[rev-vdW-DF2] EtOH/Ru(0001) (clean surface), molecular adsorption, coverage 0.99 nm⁻²: shortest O_ads–Ru_surf bond distance = 2.27 Å